Computed values

PW6B95-D3(BJ)//ωB97X-D3(BJ) gives the gas-phase reaction SiCl3(CH2CH2CH3) + Si(NH2)4 → SiCl2(NH2)(CH2CH2CH3) + SiCl(NH2)3 (second reactant: a molecular model of an amino group; surface modeled: silicon nitride) (remark: not checked against measurements; part of the path wasn't followed, so the barrier may be higher) an activation enthalpy at 298 K relative to the separated reactants on the singlet surface of 60.7 kJ mol⁻¹.
ωB97M-V//PBE0-D3(BJ) predicts that the gas-phase reaction GeMe3(NHtBu) → GeMe3(NH2) + Me2C=CH2 (remark: not checked against measurements) has an enthalpy of activation, ΔH‡, at T = 298 K for one step of 275.2 kJ mol⁻¹, a one-step Gibbs energy of the transition state relative to the reactants at 298 K and 1 bar of 275 kJ mol⁻¹, a one-step Gibbs energy of the transition state relative to the reactants at 500 K and 1 bar of 275 kJ mol⁻¹ and a one-step Gibbs energy of the transition state relative to the reactants at 700 K and 1 bar of 276 kJ mol⁻¹.